| Crystal | Symmetry | System | Functional | Average DOS within approximately ±0.2 eV of the Fermi level [states/eV per atom] | Mean Fermi velocity ⟨v_F⟩ [10⁵ m/s] | E_strained − E_unstrained [meV atom⁻¹] | Mean in-plane normal stress in the tension-positive convention [GPa] |
|---|---|---|---|---|---|---|---|
| WGe2 (tungsten digermanide) | I4/mmm | biaxially strained by +2.4% in the (110) plane | r²SCAN+SOC | 0.268 | 4.438 | 23.47 | 9.713 |